Si dangling bond bonded to two Si atoms and one O atom near the SiO2/strained Si0.75Ge0.25(001) interface, Si0.75Ge0.25 at the in-plane lattice constant of Si, 0.7 Å into the Si0.75Ge0.25 from interface 2, total charge 0, reaction: Si-H + H′2 → Si-H′ + HH′ by r²SCAN + harmonic transition-state theory (remark: one path at one site in one model; only H's modes are counted; no tunnelling; the same calculation in HSE06 missed its lab check) → kinetic isotope effect on the forward rate, hydrogen over deuterium (at 125 °C) 3.0, kinetic isotope effect on the forward rate, hydrogen over deuterium (at 400 °C) 2.4
an O vacancy near the interface of amorphous SiO2 on amorphous InGaZnO4 (model 2), 1.8 Å into the amorphous SiO2 from interface 1, total charge 0, reaction: Si-Si + HF → Si-F + H-Si by r²SCAN + harmonic transition-state theory (remark: one path at one site in one model; may include a change elsewhere in the stack; the reactants have a lower arrangement; only H's modes are counted, with one too many at the saddle; no tunnelling; not checked against measurements) → kinetic isotope effect on the forward rate, hydrogen over deuterium (at 125 °C) 1.8, kinetic isotope effect on the forward rate, hydrogen over deuterium (at 400 °C) 1.3
a Si dangling bond (backed by two C and one N) near the interface of nitrided SiO2 on 4H-SiC(11-20), 0.6 Å into the 4H-SiC from interface 1, total charge 0, reaction: Si• + NH3 → Si-NH2 + H by r²SCAN + harmonic transition-state theory (remark: one path at one site in one model; the bonds that change differ from those named; only H's modes are counted; no tunnelling; not checked against measurements) → kinetic isotope effect on the forward rate, hydrogen over deuterium (at 125 °C) 7.6, kinetic isotope effect on the forward rate, hydrogen over deuterium (at 400 °C) 3.2, kinetic isotope effect on the reverse rate, hydrogen over deuterium (at 125 °C) 1.2, kinetic isotope effect on the reverse rate, hydrogen over deuterium (at 400 °C) 1.3
silicon dangling bond with two O back-bonds and one Si back-bond near the SiO2/Si(001) interface (model no. 2), 0.9 Å into the amorphous SiO2 from interface 1, total charge -1, reaction: Si-H + H in a bond of the channel → bare Si + H2 by r²SCAN + harmonic transition-state theory (remark: one path at one site in one model; the bonds that change differ from those named; an end point may not be fully relaxed; only H's modes are counted; no tunnelling; the same calculation in HSE06 missed its lab check) → kinetic isotope effect on the forward rate, hydrogen over deuterium (at 125 °C) 2.5, kinetic isotope effect on the forward rate, hydrogen over deuterium (at 400 °C) 1.8, kinetic isotope effect on the reverse rate, hydrogen over deuterium (at 125 °C) 3.1, kinetic isotope effect on the reverse rate, hydrogen over deuterium (at 400 °C) 2.3